DFT results

Formula  Space group  Functional  Result
Na2CdGeO4  Pc  DFT-r2SCAN  calculated lowest direct bandgap 2.85 eV
V3Re4Al  I4/mmm  DFT-r2SCAN  average volume per atom 13.8 A^3/atom
Sc3Pt5Bi4  P-43m  r²SCAN+rVV10  largest atom-resolved magnetic moment 0.19 μB; net magnetization 0.03 T; absolute spin polarisation at the Fermi level 18 %
Ca3V2H4Si2O8  I-42d  DFT-r2SCAN  calculated bandgap 1.17 eV